compound & space group & functional & result & measured \\
\hline
rubidium silver telluride RbAg3Te2 & C2/m & r2SCAN+rVV10 & mean Bader basin volume (Rb) 29.2 Å³; mean Bader basin volume (Ag) 20.5 Å³; mean Bader basin volume (Te) 38.9 Å³ & - \\
TiNbFe4 intermetallic & P-3m1 & r²SCAN & log moment slope with log volume 1.27; hydrostatic bulk modulus 153 GPa & - \\
MgHfZnSn intermetallic & Pmmm & r²SCAN & permittivity at 633 nm (ε1) 5.9; permittivity at 633 nm (ε2) 21 & - \\
potassium lutetium nickel oxide KLuNiO3 & Cmcm & r2SCAN+U & net magnetic moment 0.00 μB per atom & - \\
VOF3 & Cm & HSE06 & computed band gap 4.84 eV & - \\
potassium manganese chromium sulfide K3MnCr2S6 & C2/m & r²SCAN & energy above hull 38 meV/atom; cohesive energy 3.74 eV/atom; density 3.13 g/cm³ & - \\
MgTaTeO6 & P-31c & HSE06 & computed least direct gap 3.23 eV & - \\
nickel oxide NiO & Fm-3m & r2SCAN+U & electron density of states mass 3.8 m_e; effective density of conduction states at 300 K 1.8e+20 per cm³; distance to the next conduction band of its spin 0.67 eV; hole mass 1.1 m_e; hole density of states mass 4.1 m_e; effective density of valence states at 300 K 2e+20 per cm³ & hole mass 6 m_e (rocksalt) \\
Cs3Te2OF10 & I4/mmm & r²SCAN & formation energy -2.43 eV per atom & - \\
BaGaBi & P3m1 & r2SCAN+rVV10 & shear modulus 20.3 GPa; Young's modulus 51.3 GPa; Poisson ratio 0.27; density 6.91 g/cm³; hydrostatic bulk modulus 36.5 GPa; universal anisotropy index 2.2 & - \\
Nb2FeAu intermetallic & P4/mmm & r²SCAN & mean Bader basin volume (Nb) 14.9 Å³; mean Bader basin volume (Fe) 13.8 Å³; mean Bader basin volume (Au) 20.8 Å³ & - \\
rubidium magnesium uranium sulfide Rb2MgU2S6 & C2/m & r2SCAN+rVV10 & site moments (U) 1.92 μB & - \\
rubidium silver cadmium chloride Rb3Ag2CdCl9 & P-3m1 & r2SCAN+rVV10 & absorption of a small sphere in water (400 to 700 nm) 5.8 μm²/μm³; absorption of a small sphere in water (700 to 1350 nm) 34 μm²/μm³ & - \\
ClF & P2_1/c & r2SCAN+rVV10 & volume 17.7 Å³ per atom & - \\
C16H16Ag2F6N2O6S4 & P-1 & r2SCAN+rVV10 & electron mass (along a) 1.4 m_e; electron mass (at 10° from the normal to the ab plane) 40 m_e & - \\
WPt14Cu intermetallic & P4/mmm & r²SCAN & colour CIELAB (L*) 89; colour CIELAB (a*) 0.00; colour CIELAB (b*) 3; colour CIELAB (C*) 3 & - \\